crystal; space group; theory; E_surf [J/m²]
Mg3Se2S(10-10) surface; P63/mmc; r2SCAN meta-GGA; 0.68